Computed values

PBEsol ΔSCF on r2SCAN+rVV10 geometries run on O(2×2)/Ru(0001) surface with hcp-site O at 1/4 ML coverage, surface O atom (bonded to 3 Ru, and to W of the adsorbate; level with the adsorbate-free surface's top heavy atom) beside intact adsorbed WOCl4, surface concentration Γ = 0.99 nm⁻² (remark: its lab check passed, but had no case like this; at best metastable, as a reacted form is lower) finished: EB(O 1s) (EF = 0, calibrated to one experimental line) = 531.37 eV
r2SCAN run on a-In–Ga–Zn–O with cation ratio In:Ga:Zn = 3:2:1, Ga atom (bonded to 5 O at 1.88 to 1.99 Å), defect-free, melt-quenched sample 4 (remark: such values missed their lab check; a learned potential made the glass) finished: C_Q (e²qQ/h) of ⁷¹Ga = 24.6 MHz, quadrupolar asymmetry parameter ηQ = 0.04
PBEsol on HSE06 geometries run on alpha-gallium(III) nitride, complex formed by an arsenic atom occupying a nitrogen lattice site and a manganese atom occupying a gallium lattice site (As(N)–Mn(Ga)), charge 0, spin 2, about C3v symmetry, nucleus: As with 3 Ga at 2.30 Å and 1 Mn at 2.31 Å, part of the defect, 2.31 Å from the atom with the most spin finished: ⁷⁵As nuclear quadrupole coupling constant = 86.5 MHz, atomic spin population (Voronoi partitioning) = -0.092 electrons
B3LYP-D4/C-PCM run on first activated complex formed as H3PO4 breaks the Si–N bond of SiF3–N(SiH3)2 (a cluster mimicking silicon nitride) in aqueous medium, 4 further explicit waters, etchant at 1 mol/L, associative path; at this point: Si-O forms finished: Si(central)–N(leaving) bond length = 1.687 Å, absolute value of the imaginary frequency = 82 cm⁻¹, length of the forming Si–O bond = 2.434 Å, ∠(incoming group···central atom–leaving group) = 82 °
ωB97X-D3(BJ) run on the gas-phase protolysis SiBr2(NH2)2 + NH3 → SiBr(NH2)3 + HBr finished: entropy change from separated reactants to the transition state on the singlet potential energy surface at 298 K and 1 bar = -157.8 J/(mol K), ZPE contribution to ΔH‡ relative to the separated reactants on the singlet surface = -3.3 kJ mol⁻¹
PBEsol run on strontium-substituted HfO2 in the ferroelectric o-phase (Pca21) with a cation doping level of 6.25%, a compensating vacancy concentration of 3.12% of O sites and sequential dopant filling of adjacent (001) cation layers, Hf30Sr2O62 cell, zero applied stress, homogeneous P reversal with polar → spacer and spacer → polar layer transformation (remark: not checked against measurements) finished: ferroelectric switching barrier = 92.2 meV per formula unit, energy difference between the reversed and initial states at fixed dopant positions = 55.0 meV per formula unit, spontaneous polarization Ps (half the switched charge along c) = 46.7 μC/cm²
r2SCAN-D4//ωB97X-D3(BJ) run on gas-phase dissociative electron attachment e⁻ + YCl2(NHtBu) → YCl(NHtBu)⁻ + Cl (remark: not checked against measurements) finished: Eth (thermochemical, 0 K) = 4.48 eV
RPBE run on copper [Fm-3m, no. 225], ordered alloy formed by replacing 1 out of every 16 Cu atoms with Nb, neutral Im-3m Cu15Nb cell finished: mean lattice parameter ⟨a⟩ (host-cell basis) = 3.721 Å
LDA run on Ca and Ti co-doped wurtzite AlN (8.33% and 8.33% of cation sites, respectively), (0001) epitaxial film, 0% biaxial strain, alloy modeled by one Al40Ca4Ti4N48 SQS, polarization reversal of 48 formula units along the lowest path found without constraints (remark: not checked against measurements) finished: ferroelectric switching barrier = 81.7 meV per formula unit
optB88-vdW on rev-vdW-DF2 geometries run on bare rutile TiO2(110), ordered monolayer of the phosphonic acid C12H24F3O3P (R-PO(OH)2 → RPO3H* + H*, R = 12,12,12-trifluorododecyl, H* on a surface anion), molecular coverage 2.61 nm⁻², 1 per periodic cell (remark: not checked against measurements; sensitive to the slab's thickness) finished: SAM formation energy per molecule vs the unfunctionalized surface and gas-phase precursor (negative if exothermic) = -4.13 eV
r2SCAN+rVV10 run on wurtzite AlN with Zr on 6.25% of the cation sites and compensating vacancies on 2.08% of the cation sites, (0001) film at -3% biaxial strain, one quasi-random Al44Zr3N48 cell, uniform polarization reversal through the layered hexagonal structure finished: V/N_cation at the transition state = 18.83 Å³, transition-state c/a ratio = 1.526, computed VBM–CBM gap (at the transition state) = 2.92 eV
r2SCAN run on amorphous form of Ga2O3, Ga atom (with a share of the trapped electrons; neighbours O at 1.93, 1.99, 2.00 and 2.01 Å; nearest metal Ga at 2.54 Å; 2.54 Å from the defect) at interstitial H (charge -1; as a hydroxyl; nearest metals Ga at 2.4 Å, Ga at 2.5 Å, Ga at 2.7 Å, Ga at 2.7 Å and Ga at 2.8 Å) (remark: a learned potential made the glass; metals trap two of the electrons) finished: excess s-electron population in the atomic sphere over that of the same atom in the absence of the defect = 0.05
r2SCAN run on O vacancy near the o-HfO2(100)/a-SiO2 interface, 0.3 Å into orthorhombic HfO2 from interface 2, site bonded to 2 Hf + 1 Si (remark: one site in one model; shallow levels aren't counted; the defect moves or rebonds away from this site) finished: thermodynamically stable charge state at EF = E_VBM of orthorhombic HfO2 = 2 e, favored charge state at EF = EC of orthorhombic HfO2 = -2 e
r2SCAN run on substitutional boron on an hafnium site in a-Hf41Si11N48, mean of the per-site values (remark: not checked against measurements; a learned potential made the glass; sites were chosen for an easy hop of the host's atom) finished: energy barrier for hopping into an adjacent Hf vacancy = 1.41 eV
r2SCAN ΔSCF run on h-BN [P63/mmc], Al on B's site next to Si on B's site, at the measured lattice, charge +1, atom: Si with 4 N at 1.63 to 1.98 Å, part of the defect (remark: such values missed their lab check; the frozen core may make Si's shifts 10 to 20% too large) finished: Si 2p binding energy minus that of silicon substituting for boron in charge state +1 = -0.37 eV, initial-state contribution to the Si 2p core-level shift relative to substitutional Si on the B site in charge state +1 = -0.36 eV, Si 2p XPS shift due to final-state effects (referenced to silicon substituting for boron in the +1 charge state) = -0.01 eV
r2SCAN run on SiO2 [P3121], (10-10) surface, α-quartz structure, 17.0 Å slab, a corrugated cut whose sides interlock by 1.15 Å, with O outermost on both sides, reconstructed in a cell of 7.31 × 7.31 Å at 96°, on one of the slab's two faces, for the outermost O atom (remark: the slab may have begun to change phase, so it may depend on the thickness; may depend on the slab's thickness) finished: net Bader charge, the lower of its 2 different values = -1.62 e, Bader charge (higher of 2 distinct values) = -1.60 e, nearest-neighbor O–Si distance (smaller of 2 distinct values) = 1.633 Å, minimum O–Si separation (largest of its 2 different values) = 1.67 Å